| Crystal | Symmetry | Functional | Theoretical offset of the smallest direct gap above the band gap in G0W0 with SOC [eV] |
|---|---|---|---|
| tetragonal Ba4Hf3O10 | #139 | G0W0 from r2SCAN (with r2SCAN's spin-orbit coupling added) | 0.06 |
| orthorhombic La2Se5Zr | #62 | G0W0 from r2SCAN (with r2SCAN's spin-orbit coupling added) | 0.00 |